Formula & Symmetry & System & Functional & Result \\
\hline
calcium acetylide-I & - & - & PBEsol & hole eff. mass (directional harmonic avg.) 2.448 m0; single-crystal elastic constant C11 103.8 GPa; single-crystal elastic constant C12 31.75 GPa; single-crystal elastic constant C13 17.07 GPa; single-crystal elastic constant C33 246.5 GPa \\
Ga$_{3}$P$_{2}$As & I-4m2, tetragonal & - & PBEsol & hole eff. mass (directional harmonic avg.) 0.166 m0 \\
hexagonal lithium antimonide & P6$_{3}$/mmc, hexagonal & - & BLYP+D3(BJ) & hole eff. mass (directional harmonic avg.) 0.510 m0 \\
TiSi$_{3}$C$_{4}$ & P-4m2, tetragonal & -1% biaxial strain in the (001) plane & PBE & hole eff. mass (directional harmonic avg.) 0.648 m0; total energy per atom referenced to zero strain 2.737 meV per atom; mean in-plane stress σ$_{∥}$ (positive = tensile) -3.686 GPa \\